Computed values

Task: estimate the r²SCAN+rVV10 result for a surface Ti atom (bonded to 5 N, and to Co of the adsorbate; 0.1 Å below the adsorbate-free surface's top heavy atom) beside intact adsorbed CoCp(CO)2 on clean (100) surface of TiN (surface coverage 0.86 nm⁻²) (remark: partly dissociated, with a bond stretched by over 18%).
Answer: shortest Ti–N bond length 2.04 Å, largest bond length d(Ti–N) 2.18 Å and Ti–Co bond length to the adsorbate 2.69 Å